Calculated properties

Q: What does r²SCAN+rVV10 give for a lone Cr ad-atom on Nb(110)?
A: The dTS(ad–Nb), shortest, lowest-barrier hop is 2.66 Å, the transition-state height above the clean surface's topmost atom, for the lowest-barrier hop is 2.14 Å, the Bader partial charge at the lowest-barrier hop's transition state is 0.03 e and the Hirshfeld spin moment (absolute value) of the diffusing adatom at the top of the lowest hopping barrier is 4.29 Bohr magnetons.